Calculated properties

[Ru(C3H5NO2S)(H2O)3]+ in water, octahedral, doublet, ligand bound by 1 amine N, 1 carboxyl O and 1 thiol S; ligand, in any protonation state: L-cysteinate; B3LYP-D4/C-PCM with no outer waters; Ru–O_carboxyl bond distance 2.042 Å; length of the bond between Ru and the amine N of the ligand 2.074 Å; bond length from Ru to the ligand's thiol S 2.243 Å; shortest ruthenium–water bond length 2.139 Å; maximum Ru–O distance to coordinated water 2.183 Å
[Ru(C4H5NO4)(H2O)3]+ in water, octahedral, doublet, ligand bound by 1 amine N and 2 carboxyl O; ligand, in any protonation state: iminodiacetate; B3LYP-D4/C-PCM with no outer waters; Ru–O_carboxyl bond distance 1.979 Å; length of the bond between Ru and the amine N of the ligand 2.074 Å; shortest ruthenium–water bond length 2.091 Å; maximum Ru–O distance to coordinated water 2.151 Å
aqueous [Ru(C2H4NO2)(H2O)4]²⁺, octahedral, doublet, ligand bound by 1 amine N and 1 carboxyl O; ligand, in any protonation state: glycinate; B3LYP-D4/C-PCM with no outer waters; Ru–O_carboxyl bond distance 1.966 Å; length of the bond between Ru and the amine N of the ligand 2.074 Å; shortest ruthenium–water bond length 2.046 Å; maximum Ru–O distance to coordinated water 2.142 Å
[Ru(C2F3O2)(H2O)5]2+ cation in aqueous media, octahedral, doublet, ligand bound by 1 carboxyl O; ligand, in any protonation state: trifluoroacetate; B3LYP-D4/C-PCM with no outer waters; Ru–O_carboxyl bond distance 2.007 Å; shortest ruthenium–water bond length 2.028 Å; maximum Ru–O distance to coordinated water 2.096 Å